Calculated properties

AcKSeS (space group R3m) | r2SCAN + spin-orbit coupling | valence-band spin splitting Δ_v 0.00 meV | conduction-electron spin splitting 0.00 meV
Mn3B4 (space group Immm) | r2SCAN | B–B nearest-neighbor distance 1.71 Å | distance between the nearest manganese and boron atoms 2.16 Å
Mn5(HAsO4)2(AsO4)2·4H2O (space group C2/c) | r2SCAN+U | formation enthalpy -1.54 eV/atom
Pt5RuZr2 (space group Pbam) | r2SCAN | interband contribution to ε_2 at 0.5 eV 40 | interband contribution to ε_2 at 0.75 eV 36 | interband contribution to ε_2 at 1 eV 26 | interband contribution to ε_2 at 1.25 eV 19 | interband contribution to ε_2 at 1.5 eV 23 | interband contribution to ε_2 at 2 eV 26
Sr2Ba7 (space group P-31m) | r2SCAN | Ba 5p orbital occupancy per atom 6.0 | E_F-referenced center of mass of the occupied Ba 5p partial DOS -14.69 eV
CuHf4Si3 (space group Pmm2) | r2SCAN | average volume of hafnium atoms by Bader partitioning 14.9 Å^3 | average volume of copper atoms by Bader partitioning 17.4 Å^3 | average volume of silicon atoms by Bader partitioning 19.7 Å^3
HfMnCu4 (space group F-43m) | r2SCAN | interband contribution to ε_2 at 3 eV 13 | interband contribution to ε_2 at 5 eV 7.1
AlAg6 (space group I4/mmm) | r2SCAN | real permittivity ε′ at 633 nm -11 | dielectric loss factor ε″ at 633 nm wavelength 7.3
K2RbBAs2 (space group C2/c) | r2SCAN+rVV10 | convex hull distance ΔE_hull 0.0 meV/atom | E_coh per atom 3.01 eV/atom | density ρ 2.84 g/cm^3
NiIrB (space group Fdd2) | r2SCAN | free-carrier plasma frequency 2.85 eV | RMS Fermi velocity 2.53 ×10⁵ m/s | interconnect figure of merit ρλ 17.3 ×10⁻¹⁶ Ω m² | minimum unscreened plasma frequency 2.56 eV | highest plasma frequency ω_p in any direction 3.03 eV | electrical resistivity times electron mean free path (ρ·λ) for transport along the best axis 15.2 ×10⁻¹⁶ Ω m²
URbO3Br (space group P21/m) | r2SCAN shifted to the HSE06 gap + spin-orbit coupling | photon energy at which the direct absorption coefficient reaches 1 μm⁻¹ 3.10 eV | calculated onset–gap separation (E_onset − E_gap) 0.00 eV | photon energy at which the direct absorption coefficient reaches 10 μm⁻¹ 3.37 eV | optical absorption coefficient for vertical transitions at a wavelength of 589 nm 0.00 per μm | ideal solar cell efficiency for a 0.5 μm thick absorber with direct absorption only 3.3 %
AlRuFeHf (space group F-43m) | r2SCAN | 5d-projected local density of states at the Fermi level per eV per hafnium atom 0.081 | 3d-projected local density of states at the Fermi level per eV per iron atom 0.38 | 4d-projected local density of states at the Fermi level per eV per ruthenium atom 0.11 | 3p-projected local density of states at the Fermi level per eV per aluminum atom 0.062